According to LDA, ordered Sc₀.₄In₀.₂Ga₀.₄N in R3m (remark: doubtful: it includes the strain energy of another functional's geometry) has a formation energy of -1.06 eV per atom.
According to LDA, ordered Ge₂Se₂.₅S₀.₅ in C2/m (remark: doubtful: it includes the strain energy of another functional's geometry) has a formation energy of -0.20 eV per atom.
According to r2SCAN, Ir2Cu3Al3 in P3m1 has a formation energy of -0.41 eV per atom.
According to PBEsol, PtLi8 in I4/mmm has a formation energy of -0.16 eV per atom.